Computed values

NdS2 (P21/c), start: r²SCAN
functional: GW (G0W0@r2SCAN)
remark: 4f levels left out
calculated energy gap: 1.39 eV